Calculated properties

V10Mn [C2/m], (001) surface, 9.7 Å film
functional: MACE-MPA-0 (machine-learned potential)
E<sub>surf</sub>: 2.91 J/m^2

(10-10)-oriented ZnRhF<sub>6</sub> surface [R-3], film 7.2 angstroms in thickness
functional: PET-OMat-S (machine-learned potential)
E<sub>surf</sub>: 0.68 J/m^2

(100)-oriented Ga<sub>3</sub>Al<sub>2</sub>P<sub>3</sub>Sb<sub>2</sub> surface [Imm2], film 4.0 angstroms in thickness
functional: r²SCAN
E<sub>surf</sub>: 0.59 J/m^2

(110)-oriented ScHfAu<sub>4</sub> surface [P4/mmm], film 9.9 angstroms in thickness
functional: mBEEF
remark: doubtful: it includes the strain energy of another functional's geometry
E<sub>surf</sub>: 1.21 J/m^2

(110)-oriented TiAu<sub>3</sub>Zn<sub>2</sub> surface [P4/mmm], film 4.3 angstroms in thickness
functional: HSE06
remark: doubtful: it includes the strain energy of another functional's geometry
E<sub>surf</sub>: 1.04 J/m^2

(110)-oriented L10 VPt surface, film 9.4 angstroms in thickness
functional: MEAM (force field)
E<sub>surf</sub>: 2.77 J/m^2

(10-10)-oriented La<sub>4</sub>AsTe<sub>3</sub> surface [R-3m], film 6.4 angstroms in thickness
functional: HSE06
remark: doubtful: it includes the strain energy of another functional's geometry
E<sub>surf</sub>: 0.92 J/m^2

SrRuSi2 [P21/m], (100) surface, 9.0 Å film
functional: mBEEF
remark: doubtful: it includes the strain energy of another functional's geometry
E<sub>surf</sub>: 1.00 J/m^2

(110)-oriented WCo<sub>5</sub>Al<sub>4</sub> surface [P4/mmm], film 7.8 angstroms in thickness
functional: HSE06
remark: doubtful: it includes the strain energy of another functional's geometry
E<sub>surf</sub>: 2.75 J/m^2

(100)-oriented LaHfNbN<sub>3</sub> surface [P2<sub>1</sub>/m], film 16.7 angstroms in thickness
functional: PBEsol
E<sub>surf</sub>: 2.27 J/m^2

(101)-oriented Co<sub>2</sub>Pt<sub>3</sub>Cu surface [P4/mmm], film 10.4 angstroms in thickness
functional: SevenNet-0 (machine-learned potential)
E<sub>surf</sub>: 1.89 J/m^2

TaNbWRu [F-43m], (110) surface, 4.5 Å film
functional: r2SCAN+SOC
remark: doubtful: it includes the strain energy of another functional's geometry
E<sub>surf</sub>: 2.81 J/m^2